DFT results

crystal  functional  work of separation [J/m²]  shortest distance across [Å]  interface dipole [eV]
lanthanum yttrium oxide (100)/barium zirconate (110) stack  r2SCAN+rVV10  2.70  2.11  -0.37